According to transition-state theory on rev-vdW-DF2//r2SCAN+rVV10, the reaction pyridine → C5H4N* + H* (by C-H scission) on Cu₂O(100) with a bridging OH density of 5.6 nm⁻², as a model of the native oxide on Cu (supercell area 1.43 nm², p_gas = 10 Pa) (remark: this method missed its lab check on sticking probabilities) has a Arrhenius activation energy of the reaction from the adsorbed state (250 °C) of 1.50 eV, a log10 of the rate constant of the reaction from the adsorbed state in s⁻¹ (250 °C) of -1.7, a log10 of the reverse rate constant in s⁻¹ (250 °C) of 1.4 and a log10 of the forward rate per site in s⁻¹, ignoring the reverse reaction (250 °C) of -8.2. At the B3LYP-D4/C-PCM level, the aqueous cleavage of the Si-N bond of Si(NH2)2F-NHSiH3 (a cluster model of silicon nitride) by water (helped by NH4⁺) (3 added explicit waters, c(etchant) = 1 mol/L, along the associative path) (remark: this method missed its lab check; ωB97M-V's Si-N barriers are far below those from measured etch rates) shows a Gibbs energy rise at 25 °C (between the two points that set ωB97M-V's barrier) of 48.3 kJ/mol. At the transition-state theory on optB88-vdW//r2SCAN+rVV10 (no better than guessing on published processes) level, the initial uptake of (diisopropylamino)silane after the inhibitor butanethiol (100 Pa; a full layer wherever it stays) on bare Cu(111) surface relative to amorphous SiO₂ with 4.1 OH nm⁻² (P_prec = 10 Pa) (remark: r2SCAN+rVV10 missed its lab check on sticking probabilities; first steps on ideal surfaces, not a film's selectivity; one patch of a glass that a learned potential made; the reference surface relaxed to a lower form; the slab has a lower form; this approach missed its lab check on selectivity; uptake on Cu(111) is rough) shows a log10 of the uptake rate on Cu(111) over that on SiO2 (150 °C) of -37.8 and a log10 of the uptake rate on Cu(111) over that on SiO2 (250 °C) of -31.6. At the LDA level, wurtzite AlN alloyed with In at 16.7% of the cation sites (0 GPa, one Al₄₀In₈N₄₈ quasirandom supercell, spatially uniform +P to −P switching through P6_3/mmc) (remark: the same calculation in r2SCAN+rVV10 missed its lab check; real films switch at far lower fields) shows an intrinsic coercive field from the path's steepest slope (forward) of 33.2 MV/cm and an intrinsic coercive field from the path's steepest slope (backward) of 33.3 MV/cm. According to r²SCAN, a Ga atom (bonded to 4 O; 2.30 Å from the defect) at interstitial H (charge -1; as a hydroxyl; nearest metals Ga at 2.3 Å, Zn at 2.5 Å, Ga at 2.7 Å, Ga at 2.8 Å and Zn at 3.0 Å) in InGaZnO₄ in a low-density amorphous state at 4.75 g/cm³ (remark: not checked against measurements; a learned potential made the glass; it may ionize in a larger cell; metals trap two of the electrons, and in HSE06 such forms are almost never as stable as charge +1; includes a lasting rearrangement of the glass; without the cell's charged background, about 0.2 eV higher per unit of positive charge; with the core hole its sign may differ) has an initial-state Ga 1s binding-energy shift (relative to its element's mean in the defect-free film) of 0.22 eV and an initial-state Ga 1s binding-energy shift (relative to the same atom without the defect) of 0.29 eV. According to optB88-vdW//rev-vdW-DF2, the reaction Pt(acac)* → Pt(CH3C(O)CHC(CH2)O)* + H* on Pt(111) (acac: acetylacetonate) (remark: this method puts whole depositions too far uphill) has a reaction energy (each species adsorbed separately) of -0.11 eV. At the rev-vdW-DF2 level, an ordered monolayer of the carboxylic acid C12H24O2 (R-COOH → RCOO* + ½ H2, R = undecyl) on adsorbate-free Cu(100) surface (molecules packed at 3.94 per nm², 1 to a cell) (remark: this kind of calculation missed its lab check; such tilts were far too large) shows a tilt of the tails from the surface normal of 48 degrees. According to r²SCAN, silicon (Si) (Fd3̄m) (shear plane (110), shear direction [001], remaining stresses zero) has a stiffness of the softest long-wavelength acoustic wave (at 28% shear strain) of 5.9 GPa. According to r²SCAN, an In atom (bonded to 5 O and 1 H; to 6 O without the defect; 2.00 Å from the defect) at an O vacancy holding one H (charge +1; as H on metal; the missing O was bonded to 3 In; nearest metals In at 2.0 Å, In at 2.1 Å, In at 2.8 Å, In at 3.3 Å and In at 3.7 Å) in amorphous In-Zn oxide (In:Zn = 2:1) (remark: such values missed their lab check, which had only other elements; a learned potential made the glass; the sign means little, as η is near 1) has a quadrupole coupling C_Q of ¹¹⁵In of -108 MHz and a field-gradient asymmetry η of 1. According to r2SCAN+rVV10, the ligand transfer F* + Sn(acac)2 → acac* + SnF(acac), which hands acac to the added Al atom (originally bonded to 5 F) on (011̄2) face of α-AlF₃ after addition of one AlF₃ formula unit (A = 1.92 nm² per surface cell) (remark: the product has a lower form) has a zero-point correction to the reaction energy (from the separated reactants to the separated products) of 0.01 eV. At the PBE0-D3(BJ)//ωB97X-D3(BJ) level, the gas-phase dissociation MoCl3(PMe3) → MoCl2(PMe3) + Cl (remark: not checked against measurements; a ground state's spin is unsure) shows a bond dissociation energy at 0 K of 3.61 eV. According to r2SCAN + transition-state theory with r2SCAN vibrations, Al3Ti (I4/mmm) (stoichiometric crystal, D022 structure) (remark: this method missed its lab check on diffusion in compounds) has a Arrhenius activation energy at 300 °C of the net-transport (not tracer) diffusivity of Ti (in the basal plane) of 4.36 eV, a log10 of the net-transport (not tracer) diffusivity of Ti in cm²/s at 100 °C (in the basal plane) of -58.8, a log10 of the net-transport (not tracer) diffusivity of Ti in cm²/s at 300 °C (in the basal plane) of -38.3, a log10 of the net-transport (not tracer) diffusivity of Ti in cm²/s at 400 °C (in the basal plane) of -32.6, a prefactor of the net-transport (not tracer) diffusivity of Ti (in the basal plane) of 1 cm²/s and an activation volume of the net-transport (not tracer) diffusivity of Ti (in the basal plane) of 0.97 atomic volumes.